Crystal  Symmetry  Functional  net magnetic moment μ [Bohr magnetons per atom]
GeNa2O4Zn  Pc  GGA-PBE  0.00